Task: estimate the DFT-LDA result for AuNi2Pt3 in #123 (at 10 GPa).
Answer: magnetic moment per atom 0.17 μ_B/atom